amorphous In-Ga-Zn oxide (In:Ga:Zn = 2:1:2), Zn atom (bonded to 5 O; to 4 O without the defect; 3.49 Å from the defect) at an O vacancy (charge 0; the missing O was bonded to 1 In and 2 Ga; nearest metals Ga at 1.6 Å, Ga at 1.6 Å, In at 2.7 Å, Ga at 3.2 Å and Zn at 3.3 Å) by r2SCAN meta-GGA (remark: such values missed their lab check; a learned potential made the glass) => electric quadrupole interaction constant C_Q(⁶⁷Zn) -8.4 MHz, η (EFG) 0.78
NH2/NH-terminated amorphous Si3N4 (4.3 NH2/nm², 4.3 NH/nm²), trimethylaluminium adsorbed, A = 1.16 nm² per cell by HSE06-D3(BJ)//r2SCAN+rVV10 (remark: not checked against measurements; one patch of a glass that a learned potential made; the slab has a lower form) => molecular adsorption energy (negative if bound) -1.79 eV